Computed values

Al7Ga7O12F2 (space group P-1, triclinic), close pair
functional: r2SCAN
shortest distance between the two F atoms: 2.413 Å

Nb2Mg3O7F (space group P1, triclinic), close pair
functional: PBEsol
shortest distance between the two F atoms: 2.742 Å